Simulation summary

r2SCAN predicts that CuTaO₃ in #167 has a volumetric mass density of 8.83 g/cm3, an E_compound − E_competing phases of 84 meV per atom and an atomisation energy per atom of 6.31 eV per atom.